Simulation summary

| Crystal | Space group | Case | Method | Remark | Result |
|---|---|---|---|---|---|
| amorphous oxide of Ga and Zn in the atomic ratio 2:1 | - | Ga atom (neighbours O at 1.82, 1.85, 1.89 and 1.92 Å; nearest metal Zn at 2.63 Å; 2.88 Å from the defect) at interstitial H (charge +1; as a hydroxyl; nearest metals Ga at 2.4 Å, Ga at 2.4 Å, Ga at 2.6 Å, Ga at 2.9 Å and Ga at 2.9 Å) | LAK on r2SCAN geometries | such values missed their lab check; a learned potential made the glass; includes a lasting rearrangement of the glass; the sign means little, as η is near 1 | ⁷¹Ga QCC (C_Q) -23.9 MHz; asymmetry η$_{Q}$ of the quadrupole coupling tensor 0.99 |
| Ni$_{2}$Al$_{3}$ | P$\bar{3}$m1 | Co solute, Δμ$_{i}$ ≤ 0 and vacancy E$_{f}$ ≥ 0 as the only bounds on the rich limits, no limits from other compounds | DFT-r2SCAN | this method missed its lab check | equilibrium activation energy Q for diffusion via Ni vacancies in the Ni-rich limit, measured from its lowest-energy site 4.73 eV; activation energy for Ni-vacancy-mediated diffusion at equilibrium under Al-rich conditions, referenced to the most stable site 3.13 eV |
| Ga$_{2}$O$_{3}$ in the amorphous phase | - | O atom (bonded to 3 Ga; 2.45 Å from the defect) (the higher in coupling of 2 such) at an O vacancy holding two H (charge 0; as two H on metals; the missing O was bonded to 3 Ga; nearest metals Ga at 1.9 Å, Ga at 2.2 Å, Ga at 2.6 Å, Ga at 2.7 Å and Ga at 2.9 Å) | LAK on r2SCAN geometries | such values missed their lab check; a learned potential made the glass | ¹⁷O quadrupole coupling constant (C_Q) 5.55 MHz |
| 2H-MoS2 | P63/mmc | vacancy of Mo next to interstitial H, 2H polytype, at the measured lattice, charge -3, Cs symmetry, local vibrational mode: the 3rd highest of 3, a bend or wag of H across its bond to S | DFT-PBEsol | the structure may be metastable in r2SCAN | vibrational frequency in the harmonic approximation 626 1/cm |
| Cl loss from SiCl$_{3}$* to give SiCl$_{2}$* and Cl* on the Si-terminated (111) facet of NiSi$_{2}$ already carrying 7.8 O adatoms per nm² | - | in-plane cell area 1.15 nm² | rev-vdW-DF2 | this method missed its lab check on clean surfaces' barriers; the layer has a lower arrangement that the search missed; the surface itself rearranges; counts from the reactant's rearranged layer; the search may have missed a lower arrangement of the layer; may include a further rebuilding of the surface | change in transition-state energy from the clean surface, with both energies relative to the gas 0.00 eV |
| free-standing (010) slab of monoclinic (P21/c) Hf$_{0.5}$Zr$_{0.5}$O$_{2}$ with 6 cation layers | - | ordering: alternating Hf/Zr planes, surface substitution: O → 2 F, substitutions per face per cell: 2, cell area: 27 Å² | HSE06 on r2SCAN+rVV10 geometries | not checked against measurements | absolute electrostatic potential energy difference between the vacuum regions on either side of the slab 0.91 eV; ionization potential change ΔI compared with the bare slab (bulk valence band top to vacuum level, both faces averaged) 0.53 eV |
| surface reaction COOH* → CO* + OH* on θ-phase CuAl$_{2}$(101) (Al/Cu termination) | - | - | RPBE//rev-vdW-DF2 | not checked against measurements | ΔE$_{rxn}$ (species adsorbed separately) -0.22 eV |
| elementary step HCHO* → CH$_{2}$* + O* on PF$_{3}$-covered Ru(0001) with 2.9 preadsorbed PF$_{3}$ per nm² | - | in-plane cell area 1.02 nm² | harmonic transition-state theory on optB88-vdW//rev-vdW-DF2 | the same calculation in rev-vdW-DF2 missed its lab check on clean surfaces' barriers | log₁₀ of the forward rate constant k$_{f}$ (s⁻¹) at 200 °C 4.6; log₁₀ of the forward rate constant k$_{f}$ (s⁻¹) at 300 °C 6.2; log₁₀ of the forward rate constant k$_{f}$ (s⁻¹) at 400 °C 7.3; log10 k$_{b}$ (s⁻¹ per site, unit coverages) at 300 °C -2.9 |
| intermediate in the aqueous oxidation of the Si-Si bond of SiH2-Si on an edge of a ten-atom cage cut from silicon and capped with H, as on a (100) face (a cluster model of silicon) by H2O2 with NH3 | - | 3 further explicit waters, etchant at 1 mol/L, its parts already together, multistep oxidation; at this point: adduct | ωB97M-V/SMD//B3LYP-D4 | - | Si-Si WBO (bond to leaving group) 0.92; q$_{IAO}$(central Si) 0.50 e; q$_{IAO}$(leaving Si) -0.01 e; Wiberg bond order (WBO) of the new silicon–oxygen bond 0.34 |
| Rh(111) (clean surface) | - | F atom (bonded to 2 Rh of the surface) of reacted ClF3 (split into Cl (on Rh) and 3 × F (on Rh)), adsorbed at an areal density of 1.01/nm² | r2SCAN ΔSCF on r2SCAN+rVV10 geometries | not checked against measurements; other products may be lower | ΔE$_{B}$(F 1s) + Φ(adsorbate-free surface), relative to the average over 3 F bonded to Cl in gaseous ClF$_{3}$ -5.58 eV; initial-state part of the F 1s shift (relative to F bonded to Cl in gaseous ClF3, a mean over 3 such atoms, after adding the adsorbate-free surface's work function) -1.94 eV; final-state (screening) part of the F 1s shift (relative to F bonded to Cl in gaseous ClF3, a mean over 3 such atoms, after adding the adsorbate-free surface's work function) -3.64 eV |
| F/a-SiO$_{2}$ at 4.1 F atoms nm⁻² | - | C atom (bonded to 2 H and 2 C) of intact adsorbed (3-aminopropyl)triethoxysilane, adsorbed at an areal density of 0.69/nm² | r2SCAN+rVV10 | one small patch, and a learned potential made the glass; the surface is metastable, as it has a lower form | r(C-H) 1.09 Å; lower end of the C–C bond-length range 1.52 Å; length of the longest carbon–carbon bond 1.54 Å; height above the topmost non-hydrogen atom of the adsorbate-free surface -1.7 Å |
| W(110) bearing 0.5 ML O at threefold hollow sites in a (2×1) arrangement | - | band of the rock of CH3 bonded to Si (the highest in wavenumber of 3 such; 3 modes per cell) at the reacting site after the step SiMe3(NMe2) → SiMe3* + NMe2*, in-plane cell area of 1.1 nm² | r2SCAN+rVV10 | not checked against measurements; the product may have lower forms | infrared intensity I$_{⊥}$ (per cell, field perpendicular to the surface plane) 56 km/mol |
| reaction Cu(acac)2(g) + H2(g) → Cu(s) + 2 Hacac(g) | - | Hacac: acetylacetone (enol), acac: acetylacetonate | rev-vdW-DF2 | this method missed its lab check, putting depositions too far uphill | electronic contribution to the reaction energy -1.27 eV; reaction free energy ΔG(T = 200 °C, p$_{i}$ = 1 bar for each gas) -1.31 eV; reaction free energy ΔG(T = 300 °C, p$_{i}$ = 1 bar for each gas) -1.34 eV; reaction free energy ΔG(T = 400 °C, p$_{i}$ = 1 bar for each gas) -1.37 eV |
| an extra H atom in amorphous W4N | - | in one cell, at the highest saddle of the easiest endless path, with nearby atoms W 1.76, W 1.77, W 1.79 Å away, without zero-point energy | RPBE on rescaled r2SCAN geometries | not checked against measurements; for H in metallic glasses such barriers are mostly above the measured ones; a learned potential made the glass | E$_{a}$ for permeation from H$_{2}$(g) per atom 0.93 eV; diffusion energy barrier 0.99 eV |
| CaF$_{2}$ (calcium difluoride) | Fm$\bar{3}$m | V$_\text{Ca}$-H$_\text{i}$ complex, charge -1, C2v symmetry, local vibrational mode: the highest of 4, a bend or wag of H across its bonds to F and F | DFT-r2SCAN | - | mode kinetic energy fraction on the defect H 0.97; displacement angle θ relative to ⟨110⟩ (defect H) 10 degrees |
| a-HfO$_{2}$ on monolayer WS$_{2}$ | - | S atom (bonded to 3 W at 2.36 to 2.38 Å; 3.2 Å from the defect's centre; 1.4 Å into the monolayer WS2 from the other interface) at an S vacancy (charge -1; spin moment 1 μB; 1.5 Å into the monolayer WS2 from the interface) in a stack | PBEsol ΔSCF on HSE06+D3(BJ) geometries | atoms' shifts narrowly missed their lab check; one small model of the interface; the mean of any spin-split line | S 2p CLS vs. the same atom with the defect absent -0.52 eV |
| amorphous In-Ga-Zn oxide (In:Ga:Zn = 1:2:1) | - | O atom (neighbours Ga at 1.84 Å (which has 5 O), Ga at 1.86 Å (5 O), Zn at 2.08 Å (5 O), Zn at 2.09 Å (4 O)), defect-free, quenched sample 5, 1 eV broadening, energy scale calibrated to ZnO's measured peak | r2SCAN with half a core hole | such values missed their lab check; a learned potential made the glass | photon energy at which the O K-edge absorption cross section first reaches 0.25 Mb 532.43 eV; center of gravity of the O K-edge absorption from 528 to 548 eV 539.81 eV; energy of the 1st of 2 peaks in the oxygen K-edge X-ray absorption spectrum 535.2 eV; energy position of oxygen K-edge XANES peak 2 of 2 540.8 eV |
| bcc Mo Σ19 (116)[1$\bar{1}$0] symmetric tilt grain boundary containing In | - | segregation site: most open Mo, boundary area per solute atom = 0.61 nm² | DFT-r2SCAN | this method missed its lab check | segregation energy from substitutional solution in bulk molybdenum (negative when the solute is bound) -1.33 eV |
| wurtzite AlN | P63mc | Ce on Al's site, neutral, 1 unpaired electron, 1e20 defects/cm³, averaged over directions | HSE06 (partly with r2SCAN force constants) + T-matrix and Boltzmann transport | the same calculation in r2SCAN missed its lab check; leaves out scattering by the defect's spin or reorientation | reduction in lattice thermal conductivity at 300 K 68 %; additional thermal resistivity at 300 K 6.3 m K/kW |
| bare, unpassivated ($\bar{1}$11) surface of the monoclinic polymorph of ZrO$_{2}$ | - | Si atom (bonded to H and 3 C) of intact adsorbed SiHMe3, adsorbed at an areal density of 0.75/nm² | r2SCAN on r2SCAN+rVV10 geometries | at best metastable, as a reacted form is lower | net Bader charge of the silicon atom in the ground state 2.75 e; Q$_{Bader}$ of Si (final state, incl. core-hole charge) 1.80 e; Bader electrons gained by the adsorbate upon core-hole creation (overestimates the charge transfer) 0.13 |
| Si diffusion along the coincidence interface of Mo(110) with Ta-terminated WC-type TaN(0001) | - | 15:14 coincidence cell, rotation angle 0.4°, TaN strained by 1.4% and -0.7% | DFT-r2SCAN | this method missed its lab check; an idealized interface | activation energy for diffusion along [$\bar{1}$11] (including any defect formation energy) 4.36 eV; activation energy for diffusion along [1$\bar{1}$2] (including any defect formation energy) 4.17 eV |
| initially unpassivated GaAs(110) with bromine adsorbed to an areal density of 1.5 atoms/nm² | - | reaction HBr(g) → Br(surface) + 1/2 H2(g), surface area of 1.35 nm² per cell | HSE06//r2SCAN+rVV10 | r2SCAN+rVV10 missed its lab check on metals | coverage-averaged reaction energy, 0 → this coverage -0.68 eV |
| Y$_{2}$Si$_{2}$O$_{7}$ glass | - | reaction Y-O + NH3 → Y-NH2 + H-O of one molecule with one Y-O bond, at one 2.3 Å bond picked as typical, with the attacked Y bonded to 7 O, and the leaving O to 4 Y at angles of 98°, 105° and 125° to the bond, with the molecule beside it, before it reacts | r2SCAN+rVV10 | a learned potential made the glass; other bonds change too | distance between the attacked Y and the leaving O 2.25 Å; Y···N separation of the attacked centre and the guest molecule's N 2.72 Å; distance of the transferred hydrogen atom from the molecule's nitrogen atom 1.03 Å; leaving O–transferred H separation 5.36 Å |
| amorphous In-Ga-Zn oxide (In:Ga:Zn = 1:3:2) | - | Zn atom (bonded to 6 O; to 5 O without the defect; 3.45 Å from the defect) at interstitial H (charge -1; as a hydroxyl; nearest metals Ga at 2.3 Å, Zn at 2.5 Å, Zn at 3.0 Å, In at 3.2 Å and Zn at 3.4 Å) | HSE06 on r2SCAN geometries | such values missed their lab check; a learned potential made the glass; metals trap two of the electrons, and in HSE06 such forms are almost never as stable as charge +1; the sign means little, as η is near 1 | ⁶⁷Zn NQCC (C_Q) -18.5 MHz |